DFT results

1. amorphous InGaZnO4 of low density (4.75 g/cm³), O atom (neighbours Ga at 1.86 Å (which has 4 O), In at 2.13 Å (5 O), In at 2.24 Å (5 O), In at 2.25 Å (5 O); 2.49 Å from the defect) at an O vacancy holding two H (charge 0; as two H on metals; the missing O was bonded to 2 In and 1 Ga; nearest metals Ga at 1.7 Å, In at 2.0 Å, In at 2.4 Å, Ga at 3.3 Å and Zn at 3.8 Å): LAK on r²SCAN geometries (remark: such values missed their lab check; a learned potential made the glass) ¹⁷O quadrupolar coupling constant C_Q 2.18 MHz, EFG asymmetry parameter η 0.59